{"compound": "iridium monosilicide (IrSi)", "space_group": "#62", "system": "interstitial Al (Al_i) diffusion, lattice parameters b < a < c", "method": "r²SCAN", "remark": "not checked against measurements", "migration energy along [010] [eV]": 0.60, "barrier to migration parallel to the (100) plane [eV]": 0.87, "3D migration barrier [eV]": 1.54, "solution energy at the highest saddle point, relative to bulk Al [eV]": 1.78}
{"compound": "diffusion of the pair of substitutional P and a vacancy on Ni sites in bulk CsCl-type NiAl", "method": "r²SCAN", "remark": "not checked against measurements; a path might leave an antisite behind", "activation energy for migration [eV]": 1.99}
{"compound": "substitutional Cl–V_Rh pair diffusion along the Σ3 (112)[1-10] symmetric tilt grain boundary in CsCl-type RhAl", "method": "RPBE", "remark": "not checked against measurements; a path might leave an antisite behind", "migration barrier along [11-1] [eV]": 4.12, "migration barrier along the easiest direction, referenced to bulk [eV]": 0.54, "migration barrier in the easiest direction minus the bulk's, plus the segregation energy [eV]": -0.96}
{"compound": "ZrB2", "space_group": "P6/mmm", "system": "Au migration by the vacancy mechanism, on Zr's site, paired with a vacancy of Zr", "method": "optB86b-vdW on r2SCAN geometries", "remark": "not checked against measurements; activation energies built on it missed their lab check", "barrier to migration parallel to the (001) plane [eV]": 4.73, "upper bound on the barrier to 3D long-range migration, E_m [eV]": 8.21, "E_saddle,max (solute hops) − E_min (solute–vacancy pair) [eV]": 4.73}
{"compound": "HfN", "space_group": "Fm-3m", "system": "Os migration by the vacancy mechanism, on Hf's site, paired with a vacancy of Hf", "method": "RPBE on r2SCAN geometries", "remark": "not checked against measurements; activation energies built on it missed their lab check", "3D migration barrier [eV]": 2.26, "E_saddle,max (solute hops) − E_min (solute–vacancy pair) [eV]": 2.26}
{"compound": "IrO2", "space_group": "P42/mnm", "system": "Re migration by the interstitial mechanism", "method": "RPBE on r2SCAN geometries", "remark": "not checked against measurements", "migration energy along [001] [eV]": 0.68, "3D migration barrier [eV]": 1.38, "solution energy at the highest saddle point, relative to bulk Re [eV]": 4.93, "E_int − E_min, with E_int for the true interstitial and E_min for the lowest-energy form, on a host site [eV]": 0.36, "migration barrier for purely interstitial diffusion, without occupying a host lattice site [eV]": 0.32}